First-principles data

| crystal | space group | system | method | remark | result |
|---|---|---|---|---|---|
| Ga1 S2 Tl1 | - | 2D sheet, -1% in-plane biaxial strain | LDA | without LO-TO splitting | highest-frequency Γ mode without LO–TO splitting 332 cm^-1 |
| B2NAs | Cmm2 | - | GFN1-xTB (tight binding) | doubtful: it relaxed to a cell whose proportions differ from the given one's by over 8% | volume 13.3 Å^3/atom |